Calculated properties

According to RPBE on r2SCAN geometries, solute Si atoms in divanadium nitride (P-31m, no. 162) (rich limits from the elemental reference phases or the onset of spontaneous vacancy formation, neglecting secondary compound phases) (remark: not checked against measurements) has an equilibrium activation energy of diffusion as an interstitial, from its most stable site (V-rich) of 3.70 eV and an equilibrium activation energy of diffusion as an interstitial, from its most stable site (N-rich) of 4.74 eV.
According to r2SCAN+rVV10, initially unpassivated ruthenium (10-10) surface with fluorine adsorbed to an areal density of 6.5 atoms/nm² (0.92 nm² supercell) (remark: its electronic state is in doubt; r2SCAN+rVV10's magnetism here may be an artefact; this method missed its lab check on level shifts) has a work function of 6.46 eV and a change in work function from the unmodified surface of 1.60 eV.
At the r2SCAN on HSE06 geometries level, a nearest-neighbor O<sub>N</sub>–Ti<sub>Al</sub> pair in aluminium nitride (charge +1, spin 1/2, about Cs symmetry, nucleus: N with 3 Al at 1.88 to 1.89 Å and 1 Ti at 2.07 Å, 2.07 Å from the atom with the most spin) (remark: in a test radical the isotropic part was over 25% off the all-electron value) shows an isotropic ¹⁴N hyperfine coupling a of -1.30 MHz and an axial ¹⁴N hyperfine coupling b (A∥ = a + 2b) of 1.57 MHz.
According to HSE06 hybrid DFT, a nearest-neighbor Zn<sub>Al</sub>–Zr<sub>Al</sub> pair in corundum (aluminium oxide) (minimum-energy configuration at every charge state) (remark: not checked against measurements) has a relaxation volume (charge +1, Fermi level at the valence band top) of 16.2 Å³ and a relaxation volume (charge +1, Fermi level at the conduction band bottom) of 24.4 Å³.
According to r2SCAN meta-GGA, N_i at the Lomer dislocation in carbon (Fd-3m, no. 227) (Burgers vector 1/2⟨110⟩, line along ⟨110⟩, glide plane (001), core structure: 5/7 ring, one defect per 10.1 Å of line) (remark: the crystal between the cell's cores is strongly sheared) has a distance from N to its nearest atom (at the core, charge -1) of 1.31 Å, a Löwdin charge of N (at the core, charge -1) of -0.54 e, a distance of its best site from the core's centre (charge -1) of 0.8 Å and an excess Voronoi volume of its best site in the clean core (charge -1) of 14.1 %.
According to HSE06 on r2SCAN geometries, an In atom (neighbours O at 2.06, 2.14, 2.14 and 2.27 Å; H at 1.81 Å; nearest metal Zn at 3.00 Å; 1.81 Å from the defect) at an O vacancy holding one H (charge 0; as H on metal; the missing O was bonded to 3 In; nearest metals In at 2.1 Å, In at 2.2 Å, In at 2.8 Å, In at 3.5 Å and Zn at 3.6 Å) in amorphous indium-zinc oxide (1:5 In:Zn) (remark: a learned potential made the glass; it may ionize in a larger cell; this form is never the stable one in HSE06) has a net s spin on the atom (in its PAW sphere) of -0.001 electrons, a net p spin on the atom (in its PAW sphere) of 0.004 electrons and a net d spin on the atom (in its PAW sphere) of 0.002 electrons.
At the r2SCAN ΔSCF on r2SCAN+rVV10 geometries level, a C atom (in C12H14Hf; bonded to 3 H and C; one of 2 alike) of the adsorbed product of the step O-H* + O-Hf(MeCp)2(OMe)* → (O)2Hf(MeCp)2* + MeOH (earlier: Hf(MeCp)2Me(OMe) binds at O-H and loses Me as CH4) on amorphous SiO<sub>2</sub> surface with OH at an areal density of 4.1 nm⁻² (surface coverage 0.69 nm⁻²) (remark: not checked against measurements; one small patch, and a learned potential made the glass; the surface is metastable, as it has a lower form; the product may have lower forms) shows a core-level C 1s binding-energy shift (relative to C bonded to 3 H and C in gaseous Hf(MeCp)2Me(OMe)) of 0.17 eV.
According to optB86b-vdW on r2SCAN geometries, the point defect Hf<sub>Si</sub> in dinickel silicide (Pnma, no. 62) (rich limits from the elemental reference phases or the onset of spontaneous vacancy formation, neglecting secondary compound phases) (remark: not checked against measurements) has a solution energy (Ni-rich, Hf from bulk Hf) of -0.74 eV and a solution energy (Si-rich, Hf from bulk Hf) of 0.87 eV.
According to HSE06-D3(BJ)//r2SCAN+rVV10, the reaction O-InMe(dmp)* + H2O → O-In(OH)(dmp)* + CH4 (co-reactant's ligand exchange; following O-H* + InMe2(dmp) → O-InMe(dmp)* + CH4; the grafted In is bonded to two OH of the surface; dmp = 3-dimethylaminopropyl) on hydroxyl-covered β-Ga<sub>2</sub>O<sub>3</sub>(010) surface bearing 5.8 terminal and 5.8 bridging OH groups nm⁻² (1.37 nm² supercell) (remark: not checked against measurements) has an adsorption energy before reaction (negative if bound) of -0.75 eV, a reaction energy (from the separated reactants to the separated products) of -0.65 eV, a reaction energy (from the separated reactants to the separated products, at the best site found) of -1.70 eV, a reaction energy (from the separated reactants to the adsorbed products, before desorption) of -0.88 eV and a desorption energy of the gaseous product of 0.23 eV.
At the rev-vdW-DF2 level, an ordered monolayer of the thiol C12H23F3S (R-SH → RS* + ½ H2, R = 12,12,12-trifluorododecyl) on bare Al(111) surface (Γ = 4.84 molecules nm⁻², 1/cell) (remark: not checked against measurements) shows a work function of the uncoated surface of 4.32 eV.
According to r2SCAN+rVV10, the etch step *OH + *OH → *O + H2O(g) (H2O forming from OH and a neighbouring OH; once the site has reacted with 2 HCl) on clean (111) face of Y<sub>2</sub>O<sub>3</sub> in the bixbyite structure (cell area 1.94 nm²) (remark: not checked against measurements; a better way to the gas may need less) has a desorption energy of the gaseous product of 1.39 eV.
According to G₀W₀@r2SCAN + r2SCAN relaxation energies, the point defect Pt<sub>Ta</sub> in ferroelectric lithium metatantalate (R3c, no. 161) (remark: spin-orbit coupling matters here, and is left out; less sure for a partly filled d or f shell; the host's gap is unsure; not converged with the cell's size; not checked against measurements) has a transition level above valence band (0/-1) of 1.65 eV, a transition level above valence band (-1/-2) of 4.42 eV and a transition level above valence band (-2/-3) of 4.77 eV.
At the TASK on r2SCAN+rVV10 geometries level, a zero-bias MIM junction of FE Hf<sub>0.5</sub>Zr<sub>0.5</sub>O<sub>2</sub>(001) (Pca2_1) with Pt(110) on both sides (monodomain ordered-alloy ferroelectric 8 cation layers thick, fcc Pt constrained to its in-plane lattice, abrupt interfaces, polarization with respect to Fm-3m fluorite) (remark: the same calculation in r2SCAN+rVV10 missed its lab check; the electrode is strained by up to 5.7%; an electrode reconstructed; includes any change in the interface's bonding) shows a change in the electron barrier on polarization switching (pointing away from the electrode minus toward it) of -0.86 eV.
At the harmonic transition-state theory on optB88-vdW//rev-vdW-DF2 level, the surface reaction NH<sub>3</sub>(ads) + F(ads) → NH<sub>2</sub>(ads) + HF(ads) on Rh(111) bearing 11.9 preadsorbed F per nm² (supercell area of 1.01 nm²) (remark: the same calculation in rev-vdW-DF2 missed its lab check on clean surfaces' barriers; the barrier may be too high, as the path starts above the reactants' lowest state; the saddle has no imaginary mode on a rigid slab) shows a log10 of the forward rate constant in s⁻¹ (200 °C, per site at unit coverages) of -1.7, a log10 of the forward rate constant in s⁻¹ (300 °C, per site at unit coverages) of 1.0 and a log10 of the forward rate constant in s⁻¹ (400 °C, per site at unit coverages) of 2.8.
According to rev-vdW-DF2, an ordered monolayer of the sulfonic acid C4H10O3S (R-SO3H → RSO3* + H*, R = butyl, H* on a surface anion) on bare (10-10) surface of GaN (Γ = 2.43 molecules nm⁻², 2/cell) (remark: this kind of calculation missed its lab check; such changes were mostly too negative) has a change in work function on coating (the step in the vacuum level, with no band bending) of -0.27 eV.
According to GGA-PBEsol, Zr diffusion along the Σ5(210)[001] STGB in fcc Cu (remark: the same calculation in r2SCAN missed its lab check) has an activation energy including any defect formation (along [001]) of 1.77 eV and an activation energy including any defect formation (along [1-20]) of 2.05 eV.
According to r2SCAN meta-GGA, an In atom (with a share of the trapped electrons; neighbours O at 2.15, 2.25 and 2.32 Å; nearest metal Ga at 2.67 Å; 3.34 Å from the defect) at interstitial H (charge -1; as a hydroxyl; nearest metals Ga at 2.4 Å, Ga at 2.5 Å, In at 2.6 Å, In at 2.9 Å and Ga at 3.3 Å) in amorphous InGaZnO_x (In/Ga/Zn molar ratio 3/2/1) (remark: not checked against measurements; a learned potential made the glass; metals trap two of the electrons, and in HSE06 such forms are almost never as stable as charge +1; without the cell's charged background, about 0.2 eV higher per unit of positive charge; with the core hole its sign may differ) has an initial-state In 1s binding-energy shift (relative to its element's mean in the defect-free film) of 0.23 eV and an initial-state In 1s binding-energy shift (relative to the same atom without the defect) of -0.17 eV.
According to rev-vdW-DF2, CH<sub>3</sub>CHOH adsorbed on Mo(110) already carrying 1.7 C<sub>6</sub>H<sub>6</sub> adsorbates per square nanometre (supercell area of 1.75 nm²) (remark: this method missed its lab check on clean surfaces) has a formation energy (against CH4(g), H2O(g) and H2(g)) of 1.25 eV.
According to DD-RSH-CAM, the point defect Pd<sub>Ga</sub> in luzonite-type Ga<sub>3</sub>AlAs<sub>4</sub> (alloy with ordered site occupancies) (remark: less sure for a partly filled d or f shell) has a transition level above valence band (+1/0) of 0.26 eV, a transition level below conduction band (+1/0) of 1.63 eV, a transition level above valence band (0/-1) of 0.66 eV, a transition level below conduction band (0/-1) of 1.23 eV, a transition level above valence band (-1/-2) of 1.20 eV and a transition level below conduction band (-1/-2) of 0.69 eV.
According to r2SCAN ΔSCF on r2SCAN+rVV10 geometries, a C atom (bonded to 2 H, C and Al; C-C 1.54 Å, C-Al 1.98 Å) of intact adsorbed AlEt3 on (-111)-oriented monoclinic ZrO<sub>2</sub> after surface hydroxylation (4.5 × 10¹⁴ OH/cm² in bridging sites) (surface coverage 0.75 nm⁻²) (remark: not checked against measurements; a bond of the surface opens) has a core-level C 1s binding-energy shift (relative to C bonded to 2 H, C and Al in gaseous AlEt3) of -1.75 eV, an initial-state part of the C 1s shift (relative to C bonded to 2 H, C and Al in gaseous AlEt3) of -0.94 eV and a final-state (screening) part of the C 1s shift (relative to C bonded to 2 H, C and Al in gaseous AlEt3) of -0.81 eV.
According to RPBE//r2SCAN+rVV10, the reaction Ni(CO)4 → Ni(CO)3* + CO (neutral ligand's displacement) on hydroxylated HfO<sub>2</sub> (monoclinic) (-111), 2.3 terminal + 2.3 bridging OH/nm^2 (1.31 nm² supercell) (remark: not checked against measurements) has an activation barrier (from the adsorbed state) of 1.18 eV, a transition-state energy (relative to the separated reactants) of 1.67 eV, a reverse barrier (from the adsorbed products) of 0.19 eV and an overall barrier (largest rise from any state to a later one, desorption included) of 1.67 eV.
At the LAK on r2SCAN geometries level, a Ga atom (bonded to 5 O; 3.08 Å from the defect) at interstitial H (charge -1; as a hydroxyl; nearest metals Ga at 2.5 Å, In at 2.7 Å, In at 3.0 Å, Ga at 3.1 Å and Zn at 3.1 Å) in amorphous InGaZnO_x (In/Ga/Zn molar ratio 1/2/1) (remark: such values missed their lab check; a learned potential made the glass; it may ionize in a larger cell; metals trap two of the electrons, and in HSE06 such forms are almost never as stable as charge +1) shows a quadrupole coupling C_Q of ⁷¹Ga of 9.4 MHz.
At the r2SCAN on HSE06 geometries level, the point defect Ti<sub>Ga</sub> in gallium(III) phosphide (charge 0, spin 1/2, about D2 symmetry, nucleus: P with 4 Ga at 2.36 Å, 5.95 Å from the atom with the most spin, mean of 4 alike) shows a net spin on the atom (in its Voronoi cell) of 0.001 electrons.
At the HSE06 hybrid DFT level, a nearest-neighbor C<sub>N</sub>–P<sub>Si</sub> pair in sinoite (disilicon dinitride oxide) (minimum-energy configuration at every charge state) (remark: the pair may not be bound; not checked against measurements) shows a relaxation volume (charge -2, Fermi level at the valence band top) of 14.1 Å³, a relaxation volume (charge -2, Fermi level at the conduction band bottom) of -4.4 Å³, a slope of the formation energy with tensile biaxial strain in the (001) plane (charge -2, Fermi level at the valence band top) of -251 meV/% and a slope of the formation energy with tensile strain under uniaxial stress along [100] (charge -2, Fermi level at the valence band top) of -69 meV/%.